First-principles data

| Formula | Space group | System | Functional | Remark | Result |
|---|---|---|---|---|---|
| WMo3O12 | - | sheet, -1% biaxial strain in its plane | PBE | doubtful | electron affinity χ 6.99 eV |
| orthorhombic Ba3LaMn2O8 | No. 38 | - | PBE+U | - | largest single-site spin moment (m_max) 3.650 Bohr magnetons |
| SrPbTi2O6 | I-42m | - | PBEsol | - | formation enthalpy -2.79 eV atom⁻¹ |
| tetragonal vanadium dioxide (VO2) | No. 87 | - | LAK | - | D(E) averaged from about 0.4 eV below to about 0.4 eV above EF 0.355 states/eV per atom; spin polarization near EF 99.99 %; largest single-site spin moment (m_max) 1.107 Bohr magnetons |